baddeleyite (zirconium oxide), palladium at the zirconium position (Pd_Zr), charge +1, spin 1/2, about C1 symmetry, nucleus: Zr with 7 O at 2.05 to 2.36 Å, 2.36 Å from the atom with the most spin by HSE (remark: hardly checked against measurements for such a metal; a lower, rearranged state exists; the isotropic part lacks core polarization) -> axial ⁹¹Zr hyperfine coupling b (A∥ = a + 2b) 0.40 MHz